Simulation summary

According to rev-vdW-DF2, S diffusion along the coincidence interface of Cu(111) with two sheets of graphene (matched at 12:13 surface cells, rotated by 16.1°, graphene strained by -1.5% and -1.5%) (remark: the same calculation in r2SCAN missed its lab check; an idealized interface) has a migration barrier of the pair of substitutional S and a vacancy on Cu sites (along [-101]) of 0.44 eV, a migration barrier of the pair of substitutional S and a vacancy on Cu sites (along [1-21]) of 0.44 eV, a migration barrier of the S interstitial or interstitialcy (along [-101]) of 0.16 eV and a migration barrier of the S interstitial or interstitialcy (along [1-21]) of 0.16 eV. At the RPBE level, S diffusion along the Σ5 twist grain boundary on the (001) plane of fcc Cu (remark: the same calculation in r2SCAN missed its lab check) shows a migration barrier of the pair of substitutional S and a vacancy on Cu sites (along [-130]) of 0.45 eV.